DFT results

[GAM] Co4CuSe8 [F-43m], +1% biaxial strain in the (111) plane, other dimensions held: density of states within about 0.4 eV of the Fermi energy = 0.733 states/eV per atom, strain energy per atom = 1.139 meV atom⁻¹, mean biaxial stress (tension positive) = 1.058 GPa
[DFT-LDA] orthorhombic Ag6Al6MoTi2W [Fmmm], -1.2% strain applied along the [010] axis: density of states within about 0.4 eV of the Fermi energy = 0.714 states/eV per atom
[BEEF-vdW] trigonal C5Nb2Si2Zr [P3m1], ordering with P3m1 symmetry, 10% of pairs unlike: density of states within about 0.4 eV of the Fermi energy = 0.319 states/eV per atom
[r²SCAN] monoclinic Au8Cd3 [C2/m], keeping the Au8Ag3 lattice: density of states within about 0.4 eV of the Fermi energy = 0.269 states/eV per atom